DFT results

Q: What does DFT-r2SCAN give for an O atom (bonded to 3 In and 1 Ga; 3.11 Å from the defect) at an O vacancy (charge +2; the missing O was bonded to 2 In and 2 Zn; nearest metals Zn at 2.1 Å, In at 2.3 Å, In at 2.4 Å, Zn at 2.6 Å and Ga at 3.2 Å) in amorphous form of InGaZnO4 (remark: not checked against measurements; a learned potential made the glass; without the cell's charged background, about 0.2 eV higher per unit of positive charge; with the core hole its sign may differ)?
A: The ΔEB(O 1s, initial state) with respect to the pristine-film O average is 0.16 eV and the defect-induced initial-state shift in the O 1s binding energy of the same atom is 0.23 eV.

Q: What does DFT-r2SCAN give for an O atom (bonded to 2 In, 1 Ga and 1 Zn; to 1 In, 1 Ga and 2 Zn without the defect; 3.31 Å from the defect) at interstitial H (charge -1; as a hydroxyl; nearest metals Zn at 2.5 Å, In at 2.6 Å, In at 2.6 Å, Zn at 2.9 Å and Ga at 3.0 Å) in amorphous oxide with a metal composition of In:Ga:Zn = 2:2:1 (remark: not checked against measurements; a learned potential made the glass; metals trap two of the electrons, and in HSE06 such forms are almost never as stable as charge +1; includes a lasting rearrangement of the glass; without the cell's charged background, about 0.2 eV higher per unit of positive charge; with the core hole its sign may differ)?
A: The ΔEB(O 1s, initial state) with respect to the pristine-film O average is -0.28 eV and the defect-induced initial-state shift in the O 1s binding energy of the same atom is -0.17 eV.